First-principles data

the reaction CHC(CF3)O* + O* → CC(CF3)O* + OH* on Ir(111) by rev-vdW-DF2 (remark: not checked against measurements) → reaction energy E_rxn, non-interacting separate adsorbates 0.37 eV
clean (111) facet of Cu, reaction [C5H9O2]* + Ru(tmm)(CO)3 → [C5H9O2]Ru(tmm)(CO)2* + CO (Ru(tmm)(CO)3 = tricarbonyl(trimethylenemethane)ruthenium) at a full inhibitor layer of pivalic acid (bound by tBuCOOH → C5H9O2* + ½ H2; 3.4 per nm²), supercell area of 1.48 nm² by optB88-vdW//r²SCAN+rVV10 (remark: not checked against measurements) → ΔEr for forming the adsorbed products from the non-interacting reactants 1.09 eV, ΔE, separated reactants → separated products 2.00 eV
otherwise bare Si(001)-(2×1), reaction SiH2* → SiH* + H* (decomposition of an adsorbed fragment; the group's H moves to a surface Si atom that is two bonds from its site) bridging the two atoms of one dimer (Si and Ge), surface supercell of 2.36 nm² by RPBE//r²SCAN+rVV10 (remark: not checked against measurements; the path was followed in a higher electronic state) → energy change of the reaction 0.14 eV
clean (0001) facet of Ru, reaction Ru(tmm)(CO)3 → Ru(tmm)(CO)2* + CO* (Ru(tmm)(CO)3 = tricarbonyl(trimethylenemethane)ruthenium) at a full inhibitor layer of thiophene (bound by thiophene → C4H4S*; 2.5 per nm²), supercell area of 1.57 nm² by r²SCAN+rVV10 (remark: not checked against measurements) → ΔEr for forming the adsorbed products from the non-interacting reactants -1.64 eV
bond scission of adsorbed CF₃C(O)CC(CF₃)O that gives CF₂C(O)CC(CF₃)O* and F* on rhodium (211) by RPBE//rev-vdW-DF2 (remark: not checked against measurements) → reaction energy E_rxn, non-interacting separate adsorbates -1.05 eV
the reaction AlH3(N(CH3)3)* → AlH2(N(CH3)3)* + H* on W(110) by r²SCAN+rVV10//rev-vdW-DF2 (remark: this method puts whole depositions too far uphill) → reaction energy E_rxn, non-interacting separate adsorbates -0.17 eV
the reaction CHCHCHCC* → CHCHCH* + C2* on Al-terminated RuAl(100) by r²SCAN+rVV10//rev-vdW-DF2 (remark: not checked against measurements) → reaction energy E_rxn, non-interacting separate adsorbates 0.18 eV
reaction HfCl4* + Si* → HfCl3* + SiCl* on Si-terminated HfSi(210) (axes b < c < a) by RPBE//rev-vdW-DF2 (remark: this method puts whole depositions too far uphill) → reaction energy E_rxn, non-interacting separate adsorbates 0.34 eV
dissociation of adsorbed CH₂NH₂ into adsorbed CH₂ and NH₂ on the Si-terminated (112) surface of tetragonal MoSi₂ by r²SCAN+rVV10//rev-vdW-DF2 (remark: not checked against measurements) → reaction energy E_rxn, non-interacting separate adsorbates -0.92 eV
cleavage of hydrogen from surface-bound CH₃, with CH₂ and H both staying adsorbed, on CoSi₂(111) terminated by silicon by rev-vdW-DF2 (remark: not checked against measurements) → reaction energy E_rxn, non-interacting separate adsorbates 0.32 eV
a-Al₂O₃ slab with 7.2 surface OH per nm², reaction Ru(chd)(CO)3 → Ru(chd)(CO)2* + CO (Ru(chd)(CO)3 = tricarbonyl(1,3-cyclohexadiene)ruthenium), supercell area of 1.11 nm² by ωB97M-V//r²SCAN+rVV10 (remark: not checked against measurements; one patch of a glass that a learned potential made; other bonds change too; the slab has a lower form) → ΔEr for forming the adsorbed products from the non-interacting reactants -0.23 eV, ΔE, separated reactants → separated products 0.04 eV, energy required to desorb the gaseous product 0.27 eV
adsorbate reaction NH* + O* ⟶ OH* + N* on the (111) surface of molybdenum by r²SCAN+rVV10//rev-vdW-DF2 (remark: not checked against measurements) → reaction energy E_rxn, non-interacting separate adsorbates 0.23 eV
SrTiO₃(001) (tetragonal phase, SrO termination, no adsorbates), etch step CHF3(g) → CHF2 (on 1 O and 2 Sr) + F (on 4 Sr and 1 Ti) (CHF3 breaking its C-F bond), cell area 1.21 nm² by HSE06-D3(BJ)//r²SCAN+rVV10 (remark: not checked against measurements) → energy of the product relative to the separated reactants -2.97 eV
a-Si₃N₄ with an areal density of 4.3 per nm² for NH₂ and 4.3 per nm² for NH, reaction AsH3 → AsH2* + H* (with the H going to the surface's N, opening one of the surface's Si-N bonds), supercell area of 1.16 nm² by rev-vdW-DF2//r²SCAN+rVV10 (remark: not checked against measurements; its edge-sharing tetrahedra may be unusually reactive; one patch of a glass that a learned potential made; the slab has a lower form) → ΔEr for forming the adsorbed products from the non-interacting reactants -0.11 eV
surface reaction cyclo[CH₂CH₂CHCHCH₂CHCHCH](ads) → cyclo[CH₂CHCHCHCH₂CHCHCH](ads) + H(ads) on PtSi(011) (Si termination, b < a < c setting) by optB88-vdW//rev-vdW-DF2 (remark: not checked against measurements; the surface itself rearranges) → reaction energy E_rxn, non-interacting separate adsorbates -0.31 eV
the reaction SiHCl2* → SiHCl* + Cl* on Si-terminated TiSi(210) (axes b < c < a) by r²SCAN+rVV10//rev-vdW-DF2 (remark: not checked against measurements) → reaction energy E_rxn, non-interacting separate adsorbates -0.05 eV
H-covered Si(001)-(2×1) having one Sn atom as the nearest non-bonded neighbour of the reaction site among equivalent top-layer sites, reaction H* + H* → H2(g) (recombinative desorption) at the two atoms of one dimer (Si-H and Si-H), surface supercell of 2.36 nm² by r²SCAN+rVV10 (remark: not checked against measurements) → energy of reaction to the separated products 2.21 eV, reaction energy to the adsorbed products, before desorption 2.16 eV, energy of desorption of the gaseous product 0.05 eV
the reaction CH3CH2CH2CH* → CH3CH2CH2C* + H* on Sc/Si-terminated ScSi(010) (axes c < a < b) by optB88-vdW//rev-vdW-DF2 (remark: not checked against measurements; the program warned about an electronic state) → reaction energy E_rxn, non-interacting separate adsorbates -0.23 eV
chlorinated (110) face of rutile-phase TiO₂ carrying 2.6 terminally bound and 2.6 bridge-bonded chlorine atoms per nm², etch step *TiCl + HCl(g) → *TiCl-Cl + H (on 1 O) (HCl splitting its H-Cl bond), cell area 1.15 nm² by rev-vdW-DF2//r²SCAN+rVV10 (remark: not checked against measurements; includes the strain of a crowded layer; other bonds change too; sensitive to the slab's thickness; the product isn't quite the equation's) → energy of the product relative to the separated reactants -0.90 eV
reaction H2* + F* → HF* + H* on Si-terminated MnP-type RhSi(011) (axes b < a < c) by optB88-vdW//rev-vdW-DF2 (remark: not checked against measurements) → reaction energy E_rxn, non-interacting separate adsorbates 1.13 eV
organosilicate glass (SiCOH) with CH3/Si = 1/3 (Si₃₀C₁₀O₅₅H₃₀ model), reaction Si-CH3 + H2O → Si-OH + CH4 of one molecule with one Si-CH3 bond, at one 1.83 Å bond picked as typical, with the attacked Si bonded to O at 1.61, O at 1.62, O at 1.64 and C at 1.83 Å, and the leaving C to 3 H and 1 Si at angles of 110°, 111° and 112° to the bond by rev-vdW-DF2 on r²SCAN+rVV10 geometries (remark: the same calculation in r2SCAN+rVV10 missed its lab check on reaction energies; the glass is a bond-switching model) → overall reaction energy from the separated molecule and glass to the reacted glass and gaseous by-product (negative if exothermic) -1.04 eV
stepped (0001) surface of 4H-SiC (bilayer step height), all other surface sites capped by H, reaction SiHCl3(g) → SiHCl2* + Cl* (dissociative adsorption) at two neighbouring atoms of a step's edge (bare C and bare C), surface supercell of 2.62 nm² by r²SCAN+rVV10 (remark: not checked against measurements) → E(product) − E(separated reactants) -1.36 eV
reaction H2O* + O* → 2 OH* on N-terminated ε-TaN(10-11) by rev-vdW-DF2 (remark: not checked against measurements) → reaction energy E_rxn, non-interacting separate adsorbates -0.72 eV
Ag(111) + 3.5 F nm⁻² (terrace), etch step *AgF + *F → AgF2(g) (the Ag is an adatom, and takes F from the terrace), cell area 1.15 nm² by r²SCAN+rVV10 (remark: not checked against measurements; the open-shell product is less sure) → net reaction energy after product desorption 3.63 eV, ΔE_des of the gaseous product 3.74 eV, E_des of the product from its lowest-energy adsorbed state found 3.90 eV
Si(100)-(2×1), with one F on each dimer atom, etch step (*Si)SiF3 + F(g) → *Si• + SiF4(g) (F• breaking the last Si-Si back bond; once the site has reacted with 2 F2; Ge in place of one of the site's Si neighbours), 1.18 nm² cell by RPBE//r²SCAN+rVV10 (remark: not checked against measurements) → E_rxn, isolated reactants to isolated products -5.01 eV
Re(0001) with 1.0 O per nm² on its terrace, etch step *ReO2 + *O → ReO3(g) (the Re is an adatom, and takes O from the terrace), 1.05 nm² cell by RPBE//r²SCAN+rVV10 (remark: not checked against measurements; the open-shell product is less sure) → net reaction energy after product desorption 3.80 eV, ΔE_des of the gaseous product 3.31 eV, E_des of the product from its lowest-energy adsorbed state found 3.14 eV
elementary step CH₂NCH* → CH₂NC* + H* on the Si-terminated (011) surface of IrSi (axes b < a < c) by RPBE//rev-vdW-DF2 (remark: not checked against measurements) → reaction energy E_rxn, non-interacting separate adsorbates 0.02 eV
amorphous SiC:H with a hydrogen content of 42 at.% (simulation cell Si₄₀C₄₄H₆₀), reaction Si-C + HF → Si-F + H-C of one molecule with one Si-C bond, attack at Si in 4-fold C coordination, breaking a typical 1.92 Å bond to C, which has 2 H and 2 Si nearest neighbors and bond angles of 103°, 109° and 120° with that bond by r²SCAN on r²SCAN+rVV10 geometries (remark: the same calculation in r2SCAN+rVV10 missed its lab check on reaction energies; the glass is a bond-switching model) → ΔE_rxn (vs. free molecule + empty glass, negative = favourable) 0.00 eV
a-SiO₂ slab with 4.1 surface OH per nm², reaction [C2H2N3]* + HfCp(NMe2)3 → NMe2* + [C2H2N3]Hf(C5H5)(NMe2)2 (HfCp(NMe2)3 = (cyclopentadienyl)tris(dimethylamido)hafnium) at a full inhibitor layer of 1,2,4-triazole (bound by triazole + OH* → C2H2N3* + H2O; 3.4 per nm²), less one molecule per cell,, supercell area of 1.45 nm² by r²SCAN+rVV10 (remark: not checked against measurements; one patch of a glass that a learned potential made; the by-product is still bonded; the slab has a lower form) → ΔE_rxn from separated reactants to the byproduct-bound intermediate -1.04 eV
fragmentation of adsorbed CH₂NH into CH₂ and NH adspecies on Si-terminated NiSi₂(111) by r²SCAN+rVV10//rev-vdW-DF2 (remark: not checked against measurements) → reaction energy E_rxn, non-interacting separate adsorbates 0.60 eV
fragmentation of adsorbed Ta(CH₃)Cl₂ into TaCl₂ and CH₃ adspecies on Si-terminated TaSi₂(101̄2) by r²SCAN+rVV10//rev-vdW-DF2 (remark: this method puts whole depositions too far uphill; the surface itself rearranges) → reaction energy E_rxn, non-interacting separate adsorbates -0.32 eV
amorphous Si4O5N2, reaction Si-O + NH3 → Si-NH2 + H-O of one molecule with one Si-O bond, at one 1.62 Å bond picked as typical, with the attacked Si bonded to 3 O and 1 N, and the leaving O to 2 Si at an angle of 124° to the bond by r²SCAN+rVV10 (remark: this method missed its lab check on reaction energies; a learned potential made the glass; other bonds change too; the attacked bond doesn't fully break) → ΔE_rxn (vs. free molecule + empty glass, negative = favourable) 1.39 eV